| crystal | space group | method | superconducting temperature by anisotropic Eliashberg theory in r2SCAN [K] | measured |
|---|---|---|---|---|
| NiBe<sub>3</sub>Al<sub>2</sub> | P6<sub>3</sub>/mmc | anisotropic Eliashberg theory in r2SCAN | 0.0 | - |
| Mo<sub>2</sub>Tc<sub>5</sub>Ge<sub>2</sub> | I4/mmm | anisotropic Eliashberg theory in r2SCAN | 12.3 | - |
| PdZnAs | F-43m | anisotropic Eliashberg theory in r2SCAN | 6.3 | - |
| NaLaThRuAsO2Te | P4/nmm | anisotropic Eliashberg theory in r2SCAN | 2.3 | - |
| α-Ti<sub>3</sub>SiC<sub>2</sub> | - | anisotropic Eliashberg theory in r2SCAN | 0.7 | - |
| HfTaNb<sub>2</sub>C<sub>3</sub>N | P4/mmm | anisotropic Eliashberg theory in r2SCAN | 18.8 | - |
| LiBeSc<sub>2</sub>Ti<sub>4</sub>N<sub>7</sub> | R3m | anisotropic Eliashberg theory in r2SCAN | 10.7 | - |
| Zr<sub>2</sub>Nb<sub>5</sub>In | P4/mmm | anisotropic Eliashberg theory in r2SCAN | 12.2 | - |
| LaZnSi | P-6m2 | anisotropic Eliashberg theory in r2SCAN | 2.3 | - |
| Tm3Os | Pnma | anisotropic Eliashberg theory in r2SCAN | 0.2 | - |
| Sm<sub>3</sub>Bi<sub>4</sub> | P4/nmm | anisotropic Eliashberg theory in r2SCAN | 6.2 | - |
| Li2ScTiB6 | P-6m2 | anisotropic Eliashberg theory in r2SCAN | 34.9 | - |
| ordered Ta<sub>0.25</sub>Nb<sub>0.75</sub>C | Pm-3m | anisotropic Eliashberg theory in r2SCAN | 15.3 | - |
| Zr<sub>2</sub>Nb<sub>5</sub>Pb | P4/mmm | anisotropic Eliashberg theory in r2SCAN | 9.3 | - |
| Zr<sub>5</sub>O<sub>2</sub> | C2/c | anisotropic Eliashberg theory in r2SCAN | 0.0 | - |
| NbC | P6<sub>3</sub>/mmc | anisotropic Eliashberg theory in r2SCAN | 11.7 | NbC (Fm-3m): superconducting temperature = 12 K |
| Zr<sub>3</sub>Ru<sub>2</sub>CuIn<sub>3</sub> | P-62m | anisotropic Eliashberg theory in r2SCAN | 1.0 | - |
| TaNb6Al | R-3m | anisotropic Eliashberg theory in r2SCAN | 10.0 | - |
| Sm<sub>3</sub>Bi<sub>7</sub> | Immm | anisotropic Eliashberg theory in r2SCAN | 2.8 | - |
| SrCa<sub>3</sub>Al<sub>3</sub>Si<sub>5</sub> | Pmm2 | anisotropic Eliashberg theory in r2SCAN | 5.1 | - |
| La<sub>6</sub>Ir<sub>2</sub>O | P2<sub>1</sub>/c | anisotropic Eliashberg theory in r2SCAN | 1.0 | - |
| Pd<sub>5</sub>BH<sub>4</sub> | C2/m | anisotropic Eliashberg theory in r2SCAN | 1.1 | - |
| InSnBi2 | P-4m2 | anisotropic Eliashberg theory in r2SCAN | 0.1 | - |
| NiGaSi | F-43m | anisotropic Eliashberg theory in r2SCAN | 0.7 | - |
| TiPt<sub>5</sub>Hg<sub>2</sub> | P4/mmm | anisotropic Eliashberg theory in r2SCAN | 0.0 | - |
| Mo<sub>3</sub>C<sub>2</sub> | Pmn2<sub>1</sub> | anisotropic Eliashberg theory in r2SCAN | 7.3 | Mo3C2 (complex hexagonal, P63/mmc): superconducting temperature = 9 K (transition midpoint, quenched, sensitive to quench severity) |
| HoAu | Cmcm | anisotropic Eliashberg theory in r2SCAN | 0.2 | - |
| Sr<sub>2</sub>Pt<sub>2</sub>Ag | Immm | anisotropic Eliashberg theory in r2SCAN | 0.0 | - |
| CaYAl<sub>6</sub> | P4/mmm | anisotropic Eliashberg theory in r2SCAN | 0.1 | - |
| ZrNb<sub>5</sub>C<sub>5</sub> | C2/m | anisotropic Eliashberg theory in r2SCAN | 2.1 | - |
| ScZr<sub>2</sub>N<sub>3</sub> | P-3m1 | anisotropic Eliashberg theory in r2SCAN | 8.8 | - |
| TiNb2C3 | Immm | anisotropic Eliashberg theory in r2SCAN | 7.6 | - |